Simulation summary

| Compound | System | Theory | Remark | Result |
|---|---|---|---|---|
| thermal ALD of CoAl on Al/Co-terminated CoAl(110) from Co(iPr-amd)2, then AlH3(N(CH3)3) | doses: 10 Pa for 2 s then 100 Pa for 10 s, with 5 s purges, iPr-amd: N,N'-diisopropylacetamidinate | a mean-field microkinetic model on rev-vdW-DF2 (worse than guessing on published processes) | this model missed its lab check; the precursor already loosens a ligand as it lands; the model has no sink for the precursor's carbon, so any that stays limits growth; the cycles deposit an excess of the co-reactant's metal, with solid C favoured; the co-reactant alone keeps depositing its own metal | net growth per cycle (GPC) of Co at 400 °C 0.0052 atoms/nm² |
| thermally activated (plasma-free) ALD of CoSi on CoSi(100) exposing both Co and Si, half-cycles in the order Co$_2$(CO)$_8$, SiH$_2$I$_2$ | doses: 10 Pa for 2 s then 100 Pa for 10 s, with 5 s purges | a mean-field microkinetic model on RPBE//rev-vdW-DF2 (worse than guessing on published processes) | this model missed its lab check; growth from the precursor alone may be false; the model has no sink for the precursor's carbon, so any that stays limits growth; some by-products' volatility is assumed; unlimited, CVD-like growth from an endless supply of gas, off the film's composition | net growth per cycle (GPC) of Co at 100 °C 42 atoms/nm²; net growth per cycle (GPC) of Si at 100 °C 83 atoms/nm²; net growth per cycle (GPC) of Co at 200 °C 30000 atoms/nm²; net growth per cycle (GPC) of Si at 200 °C 7000 atoms/nm² |